Calculated properties

r2SCAN+rVV10 predicts that Rb2Hg2PdCl8 (C2/m) has a quadrupole coupling size (Hg) of 463 MHz and a highest NQR line (Hg) of 236 MHz.
r2SCAN gives Ca2Ir2Sb (C2/c) a quadrupole coupling size (Ir) of 440 MHz and a highest NQR line (Ir) of 236 MHz.